Computed values

Q: What does PBEsol give for Sc2CO [P-6m2]?
A: The density of states N(E) averaged over approximately EF ± 0.2 eV is 0.079 states/eV per atom.

Task: estimate the PBEsol result for W3MoCrN5 [P3m1] (uniaxial [0001] strain of +1%, laterally clamped).
Answer: density of states N(E) averaged over approximately EF ± 0.2 eV 0.640 states/eV per atom, spin polarisation near the Fermi level 13.66 %, E_strain 2.184 meV atom⁻¹ and uniaxial stress σ (positive in tension) 7.796 GPa

Q: What does RPBE+SOC give for rhombohedral Ni3S2?
A: The density of states N(E) averaged over approximately EF ± 0.2 eV is 0.389 states/eV per atom.

Task: estimate the rSCAN result for NbW2Mo2 [Fmm2] ((001) biaxial strain, ε = -1.5%).
Answer: density of states N(E) averaged over approximately EF ± 0.2 eV 0.438 states/eV per atom

Task: estimate the WC result for orthorhombic Cu2GeSe3.
Answer: density of states N(E) averaged over approximately EF ± 0.2 eV 0.153 states/eV per atom

Task: estimate the PBEsol result for WVS2Se2 [P-6m2].
Answer: density of states N(E) averaged over approximately EF ± 0.2 eV 0.461 states/eV per atom, spin polarisation near the Fermi level -37.72 % and largest on-site spin moment 0.556 μ_B

Task: estimate the optB88-vdW result for Hf2Pd [I4/mmm].
Answer: density of states N(E) averaged over approximately EF ± 0.2 eV 0.640 states/eV per atom, mean Fermi speed 4.602 10⁵ m/s, Voigt–Reuss–Hill shear modulus 57.04 GPa, Hill-averaged Young's modulus 150.5 GPa, elastic constant C11 224.2 GPa and elastic constant C12 90.81 GPa

Q: What does PBE+SOC give for TiMoRu2 [P4/mmm] (fixed TiNbRu2 cell)?
A: The density of states N(E) averaged over approximately EF ± 0.2 eV is 0.882 states/eV per atom and the mean Fermi speed is 3.350 10⁵ m/s.

Task: estimate the r2SCAN result for PtRuNi2Si4 [Pm] ((001) biaxial strain, ε = -0.8%).
Answer: density of states N(E) averaged over approximately EF ± 0.2 eV 0.262 states/eV per atom, E_strain 1.708 meV atom⁻¹ and mean in-plane stress (negative in compression) -2.562 GPa

Q: What does PBE give for ordered PdSe0.5Te0.5 [P-6m2] ((0001) biaxial strain, ε = +1%)?
A: The density of states N(E) averaged over approximately EF ± 0.2 eV is 0.564 states/eV per atom, the E_strain is 1.946 meV atom⁻¹ and the mean in-plane stress (negative in compression) is 1.493 GPa.

Q: What does PBEsol give for GeCSi6 [Cm]?
A: The density of states N(E) averaged over approximately EF ± 0.2 eV is 0.064 states/eV per atom.

Task: estimate the GFN1-xTB (tight binding) result for AuB3P3 [Pm].
Answer: density of states N(E) averaged over approximately EF ± 0.2 eV 0.212 states/eV per atom